DFT results

At the PBEsol level, hexagonal ZnCuRhY3Mg3 (P-62c) shows a formation energy of -0.4 eV atom⁻¹.
At the GAM level, tetragonal BiIn2S (P4/mmm) shows a formation energy of 0.1 eV atom⁻¹.
According to MACE-MPA-0 (machine-learned potential), Au4CuBi4 (I-42m) has a softest optical mode frequency at q = 0 (negative if unstable) of 23.14 cm^-1.
At the vdW-DF2 level, tetragonal Cr2LaSiGeC (P4mm) shows a formation energy of -0.3 eV atom⁻¹.